Calculated properties

| crystal | space group | case | theory | remark | result |
|---|---|---|---|---|---|
| single Al adatom at an A-type step on Al(111) with Mg in every other edge site | - | - | transition-state theory on PBEsol with r2SCAN+rVV10's prefactor | the same calculation in r2SCAN+rVV10 missed its lab check on barriers; the adatom is metastable, as it's lower once it enters or rearranges the surface; the added element's arrangement is assumed; only a scale, as the barrier is under 3 kT | rate per path of hopping on the terrace (100 °C) 3.2e+11 s⁻¹; rate per path of hopping on the terrace (250 °C) 6.4e+11 s⁻¹; rate per path of hopping on the terrace (400 °C) 9.5e+11 s⁻¹ |
| cubic PtAl2 | Fm-3m, cubic | vacancy-mediated migration of tin, substitutional on the Al site, paired with V_Al | RPBE on r2SCAN geometries | not checked against measurements; activation energies built on it missed their lab check | migration barrier (in all three dimensions) 0.95 eV; top of the highest hop in which the guest moves (above the lowest guest-vacancy pair) 0.95 eV |
| wurtzite GaN | P63mc | Ge on Ga's site next to interstitial F, charge 0, Cs symmetry, local vibrational mode: the 3rd highest of 8 found about its light atoms, mostly of atoms other than the defect's F | PBEsol at r2SCAN's lattice | further local modes may be missing | harmonic wavenumber 766 cm-1 |
| dissociation of adsorbed HCOOH into COOH* and H* on Ir(111) bearing 1.9 hexafluoroacetylacetonate per nm² | - | 1.61 nm² cell, hfac: hexafluoroacetylacetonate | harmonic transition-state theory on rev-vdW-DF2 | this method missed its lab check on clean surfaces' barriers; any barrier to entering the layer is left out | log10 of the reaction probability per collision from the gas (300 °C, if the layer doesn't block it) -3.8 |
| bare AlAs(110) surface | - | neutral Si atom on As's site, 1.36 nm² surface cell | RPBE//r2SCAN+rVV10 | r2SCAN+rVV10 missed its lab check | segregation energy from the sixth atomic layer to the top atomic layer (negative if favourable) -0.18 eV; segregation energy from the sixth atomic layer to the third atomic layer (negative if favourable) 0.09 eV; segregation energy from the sixth atomic layer to the fourth atomic layer (negative if favourable) -0.02 eV |
| CO adsorbed on Ru/Si-terminated CsCl-type RuSi(110) precovered with 8.2 SiCl per nm² | - | surface cell area 0.97 nm² | RPBE//rev-vdW-DF2 | the same calculation in rev-vdW-DF2 missed its lab check on clean surfaces; the layer rearranges into a lower form than its reference; the search may have missed a lower arrangement of the layer; the layer is metastable | adsorption energy (negative if bound) -0.09 eV; change in adsorption energy from the clean surface (positive if weaker) 1.31 eV |
| β-Si3N4(0001) terminated with 6.0 NH2 and 6.0 NH groups per nm² | - | reaction N-SiH2(NEt2)* + N2H4 → N-SiH2(NHNH2)* + HNEt2 (co-reactant's ligand exchange; following N-H* + SiH2(NEt2)2 → N-SiH2(NEt2)* + HNEt2; the grafted Si is bonded to one NH of the surface), 1.50 nm² supercell | HSE06-D3(BJ)//r2SCAN+rVV10 | - | calculated gap of the thin slab with its surface states (before the step) 4.20 eV; highest occupied level of the slab (before the step, relative to vacuum) -4.97 eV; lowest unoccupied level of the slab (before the step, relative to vacuum) -0.77 eV; calculated gap of the thin slab with its surface states (at the transition state) 4.11 eV; calculated gap of the thin slab with its surface states (after the step, with any gaseous product gone) 4.33 eV; highest occupied level of the slab (after the step, with any gaseous product gone, relative to vacuum) -5.16 eV |
| clean TiN(100) slab | - | surface Ti atom (bonded to 5 N and H, and to B of the adsorbate; 0.1 Å below the adsorbate-free surface's top heavy atom) beside the adsorbed product of the step BH3 → BH2* + H*, θ = 0.86 nm⁻² | RPBE ΔSCF on r2SCAN+rVV10 geometries | its lab check passed, but had no case like this; its calibration, in a metal, may not carry over; the product may have lower forms | core-level Ti 2p3/2 binding energy (from the Fermi level, calibrated to one measured line) 454.86 eV |
| Hf0.25Zr0.75O2 (polar orthorhombic Pca2₁) doped with Ga on 6.25% of the cation sublattice and charge-balanced by vacancies on 1.56% of O sites | - | zero stress, one Zr23Hf7Ga2O63 special quasirandom structure (SQS) | r2SCAN+rVV10 | - | mean Born effective charge of Ga 3.50 e; mean Born effective charge of Zr 5.32 e; mean Born effective charge of Hf 5.23 e; mean Born effective charge of O -2.63 e |
| gas-phase reaction SiH2IN(CH3)2 + HI → SiHI2N(CH3)2 + H2 | - | - | transition-state theory with Eckart tunneling on ωB97M-V//ωB97X-D3(BJ) | this method missed its lab check on rates | log10 of the reaction probability per collision (100 °C, high-pressure limit) -22.6; log10 of the reaction probability per collision (200 °C, high-pressure limit) -18.6; log10 of the reaction probability per collision (300 °C, high-pressure limit) -15.9; log10 of the reaction probability per collision (400 °C, high-pressure limit) -14.0 |
| monoclinic ZrO2 | P21/c | C on O's site next to Ge on Zr's site, in its lowest form at each charge | HSE | not checked against measurements | change in formation energy at a hydrostatic volume change of -1.5% (charge -2, Fermi level at the valence band top) 134 meV; change in formation energy at a hydrostatic volume change of +1.5% (charge -2, Fermi level at the valence band top) -92 meV; change in formation energy at -2% biaxial strain in the (001) plane (charge -2, Fermi level at the valence band top) 295 meV; change in formation energy at +2% biaxial strain in the (001) plane (charge -2, Fermi level at the valence band top) -236 meV; change in formation energy at -1% strain under uniaxial stress along [100] (charge -2, Fermi level at the valence band top) 153 meV; change in formation energy at +1% strain under uniaxial stress along [100] (charge -2, Fermi level at the valence band top) -149 meV |
| bare Ru(0001) | - | one impact of a neutral 75 eV Ar atom, incident along the normal, aimed at a point 0.1 Å from the middle of the widest gap between the top atoms, on a line that passes 1.46 Å from Ru at the top and 1.58 Å from Ru at the top, slab at 0 K | r2SCAN molecular dynamics | one trajectory, not a mean | kinetic energy of the reflected Ar 8.80 eV; share of its energy that the reflected Ar keeps 11.7 %; exit angle of the reflected Ar (from the normal) 5 degrees; scattering angle of the reflected Ar (from its incident direction) 175 degrees |
| Cl transfer to the surface (SiCl4* → SiCl3* + Cl*) on the Si-terminated NbSi2(10-12) slab with a preadsorbed F layer of 16.3 atoms nm⁻² | - | surface cell area 1.53 nm² | rev-vdW-DF2 | this method missed its lab check on clean surfaces' barriers; the layer has a lower arrangement that the search missed; the barrier may be too high, as the path starts above the reactants' lowest state; the surface itself rearranges; counts from the reactant's rearranged layer; the top may be too high, as its layer is in a higher form than the reactant's; may include a further rebuilding of the surface | energy of the transition state relative to the gas-phase reactant 3.06 eV; energy of the transition state less that on the clean surface, both relative to the gas 3.02 eV |
| W_Cu at the θ-CuAl2(001) (Al-terminated)/bilayer-graphene coincidence interface | - | area per solute 1.08 nm², commensurate at 3:20 surface cells, twist angle of 15°, in-plane strains of 3.5% and -0.4% in the graphene | r2SCAN+rVV10 | the same calculation in r2SCAN missed its lab check; an idealized interface, with no sites tried inside the graphene | Rice-Wang change in the work of separation per solute atom (negative if embrittling) (solute on the CuAl2 fracture surface) -0.05 eV; change in the work of separation per area (solute on the CuAl2 fracture surface) -0.01 J/m² |
| amorphous In-Ga-Zn oxide (In:Ga:Zn = 2:3:1) | - | O atom (neighbours Ga at 1.87 Å (which has 4 O), Zn at 2.03 Å (4 O), In at 2.19 Å (4 O); 2.61 Å from the defect) at interstitial H (charge -1; as H on metal; nearest metals Ga at 1.6 Å, In at 1.9 Å, Ga at 2.9 Å, In at 3.3 Å and Ga at 3.4 Å) | HSE06 ΔSCF on r2SCAN geometries | not checked against measurements; a learned potential made the glass; usually not the lowest form at this charge; includes a lasting rearrangement of the glass; without the cell's charged background, about 0.2 eV higher per unit of positive charge | core-level O 1s binding-energy shift (relative to its element's mean in the defect-free film) -0.46 eV |
| rearranged form of amorphous Al2O3 with F | - | one impact of a neutral 35 eV Ar atom, incident along the normal, aimed at a point 0.1 Å from the middle of the widest gap between the top atoms, on a line that passes 0.39 Å from Al 1.4 Å below the top and 1.55 Å from O 0.9 Å below the top, slab at 0 K | r2SCAN molecular dynamics | one trajectory, not a mean; a learned potential made the glass | kinetic energy of the atoms that stay (at the run's end, after 282 fs) 7.24 eV; gain in potential energy (at the run's end, after 282 fs) 12.57 eV; energy carried off by the damping that stands for the surrounding solid (at the run's end, after 282 fs) 13.16 eV |
| oxidation of the Si–Si bond in the silicon cluster model SiH2(SiH3)-SiH3 by HO2⁻ in aqueous solution | - | multistep oxidation in 1 M etchant with 4 extra explicit solvent waters | ωB97M-V/SMD//B3LYP-D4 | this method missed its lab check; the change with temperature is unreliable | Gibbs energy barrier at 80 °C (largest rise from the reactants or any minimum reached first) 59.9 kJ/mol; log10 of the Eyring rate per bond in s⁻¹ (80 °C, 1 mol/L of etchant) 4.0 |
| an O vacancy with added NH near the interface of amorphous Al2O3 on amorphous SiO2 | - | 1.2 Å into the amorphous Al2O3 from interface 1 | HSE | one site in one model; the passivant doesn't stay bonded at the defect; not checked against measurements | binding energy (positive if bound) relative to a free NH radical (charge +1 before and after) 4.50 eV |
| Si | - | Ru_i defect, uncharged, 2 unpaired e⁻ | HSE06 (partly with r2SCAN force constants) + T-matrix and Boltzmann transport | the same calculation in r2SCAN missed its lab check; leaves out scattering by the defect's spin or reorientation; from a small supercell, whose images affect the defect strongly | lattice thermal conductivity at 300 K (1e17 defects/cm³) 173 W/(m K); lattice thermal conductivity at 300 K (1e18 defects/cm³) 166 W/(m K); lattice thermal conductivity at 300 K (1e19 defects/cm³) 135 W/(m K); lattice thermal conductivity at 300 K (1e20 defects/cm³) 72.7 W/(m K) |
| splitting of the Si–H bond of the silicon-mimicking cluster Si(SiH3)2F-H by a water molecule with H3PO4 assisting in aqueous media | - | microsolvated by 3 extra waters, 1 mol/L etchant, associative route | ωB97M-V/SMD//B3LYP-D4 | this method missed its lab check; in ωB97M-V/SMD it lies below a neighboring minimum, so is no barrier from that side | Gibbs energy of the second transition state relative to the separated reactants (H transfer, 25 °C) 58.5 kJ/mol |
| amorphous In-Ga-Zn oxide (In:Ga:Zn = 3:2:1) | - | Ga atom (bonded to 5 O; 2.84 Å from the defect) at interstitial H (charge -1; as H on metal; nearest metals Ga at 1.7 Å, Ga at 1.9 Å, Ga at 2.8 Å, Ga at 2.9 Å and In at 3.3 Å) | r²SCAN | such values missed their lab check; a learned potential made the glass; usually not the lowest form at this charge | quadrupole coupling C_Q of ⁷¹Ga 13.5 MHz; field-gradient asymmetry η 0.79 |
| reaction [Ta(HPO4)(OH)4(H2O)]⁻(aq) ⇌ [TaO(HPO4)(OH)3(H2O)]²⁻(aq) + H⁺(aq) | - | ligand, in any protonation state: phosphate | PBE0-D3(BJ)/SMD//B3LYP-D4 with 12 explicit outer waters | the same calculation in ωB97M-V/SMD missed its lab check; the method's mean absolute error on like measurements is 2.2 log units | pKa at 25 °C 2.8 |
| N dangling bond (backed by three Ga) near the interface of Si3N4 on the polar faces of Al0.25Ga0.75N | - | 0.9 Å into the Al0.25Ga0.75N from interface 2, the N face, (000-1), of Al0.25Ga0.75N against Si3N4, total charge 0, reaction: N• + H2 → N-H + H | HISS | one path at one site in one model; not checked against measurements | reaction energy from separated reactants to separated products -0.29 eV |
| Si-O bond rupture in Si(OH)3-OH induced by OH⁻ in aqueous solution | - | microsolvated by 6 extra waters, 1 mol/L etchant, associative route | PBE0-D3(BJ)/SMD//B3LYP-D4 | this method missed its lab check; the change with temperature is unreliable | log10 of the Eyring rate per bond in s⁻¹ (80 °C, 1 mol/L of etchant) 3.5 |
| gaseous BMe2Ph | - | name: dimethyl(phenyl)borane | binary-encounter-Bethe (BEB) theory on G0W0 levels//ωB97X-D3(BJ) | not checked against measurements | electron-impact ionization rate coefficient (Maxwellian electrons, kT = 2 eV) 6.4e-16 m³/s; electron-impact ionization rate coefficient (Maxwellian electrons, kT = 3 eV) 5e-15 m³/s; electron-impact ionization rate coefficient (Maxwellian electrons, kT = 5 eV) 3.2e-14 m³/s; electron-impact ionization rate coefficient (Maxwellian electrons, kT = 10 eV) 1.6e-13 m³/s |
| 4H-SiC | P63mc, hexagonal | Au_Si defect, 4H polytype, charge +1, spin 1, on the hexagonal site of Si, about Cs symmetry, nucleus: C with 3 Si at 1.86 Å and 1 Au at 2.14 Å, with the most spin | r2SCAN on HSE06 geometries | the ground state is unsure | net spin on the atom (in its Voronoi cell) 0.373 electrons |
| gas-phase dissociative ionization e⁻ + Nb(iPr)F4 → Nb(iPr)F3 + F⁺ + 2 e⁻ | - | - | PBE0-D3(BJ)//ωB97X-D3(BJ) | not checked against measurements | thermochemical threshold energy at 0 K 22.69 eV |
| PtS2 bilayer with antiparallel layers shifting laterally from AbC AcB to AbC BaC stacking order | - | at 4 GPa vertical pressure, sites listed from the bottom up, capitals for anions | optB86b-vdW | not checked against measurements; this method probably binds layers somewhat too strongly | sliding barrier 56.91 meV per unit cell; sliding barrier per area 5.232 meV/Å² |
| amorphous SiO2 slab bearing 4.1 OH per square nanometer of surface | - | band of the bend of OH bonded to Si (mixed with the motion of the slab's own bonds; Si-O stretch of OH bonded to Si; the 2nd highest in wavenumber of 3 such; one mode per cell) at the reacting site before the step O-H* + Si(nPr)(OMe)3 → O-Si(OMe)3* + C3H8, cell area 1.5 nm² | GGA-PBEsol | not checked against measurements; one small patch, and a learned potential made the glass; less sure, as it couples to atoms that were held | infrared intensity (per cell, field normal to the surface) 55 km/mol |
| amorphous In-Ga-Zn-O (In:Ga:Zn = 2:1:3) | - | In atom (bonded to 5 O; 3.39 Å from the defect) at an O vacancy with one H 2.2 Å away (charge -1; as H on metal; the missing O was bonded to 1 Ga and 2 Zn; the metals nearest to the vacant site are In at 1.6 Å, In at 1.8 Å, Ga at 2.5 Å, Zn at 2.6 Å and Zn at 3.2 Å) | r²SCAN | not checked against measurements; a learned potential made the glass; the structure isn't a minimum in HSE06; metals trap two of the electrons, and in HSE06 such forms are almost never as stable as charge +1; includes a lasting rearrangement of the glass; without the cell's charged background, about 0.2 eV higher per unit of positive charge; with the core hole its sign may differ | initial-state In 1s binding-energy shift (relative to its element's mean in the defect-free film) -0.10 eV; initial-state In 1s binding-energy shift (relative to the same atom without the defect) 0.00 eV |
| amorphous In-Ga-Zn-O (In:Ga:Zn = 1:3:2) | - | Zn atom (bonded to 4 O and 1 H; to 4 O without the defect; 1.78 Å from the defect) at interstitial H (charge -1; as H on metal; nearest metals Ga at 1.6 Å, Zn at 1.8 Å, Ga at 3.1 Å, In at 3.2 Å and Ga at 3.3 Å) | r²SCAN | not checked against measurements; a learned potential made the glass; usually not the lowest form at this charge; without the cell's charged background, about 0.2 eV higher per unit of positive charge; with the core hole its sign may differ | initial-state Zn 1s binding-energy shift (relative to its element's mean in the defect-free film) 0.27 eV; initial-state Zn 1s binding-energy shift (relative to the same atom without the defect) 0.38 eV |
| overlayer of Al2O3 on (001)-oriented GaAs terminated by arsenic atoms | - | As dangling bond (backed by two Ga and one As) (charge -1; 1.2 Å into the GaAs from the interface; nearest its centre are As at 0.0 Å, Ga at 2.5 Å and As at 2.5 Å) in a stack | PBEsol on HSE06 geometries | atoms' shifts narrowly missed their lab check; one small model of the interface | initial-state Ga 2p binding-energy shift caused by the defect (one atom 4.0 Å from the defect's centre) -0.23 eV; initial-state As 3d binding-energy shift caused by the defect (one atom 4.1 Å from the defect's centre, the lower in value of 2 sorts there) -0.34 eV; initial-state As 3d binding-energy shift caused by the defect (one atom 4.1 Å from the defect's centre, the higher in value of 2 sorts there) -0.17 eV |